{"formula": "AgOCN", "sg": "P21/m", "xc": "r²SCAN", "net magnetic moment μ [μB per atom]": 0.0}
{"formula": "Ni7Co2Y3", "sg": "R-3m", "xc": "r²SCAN", "net magnetic moment μ [μB per atom]": 0.4}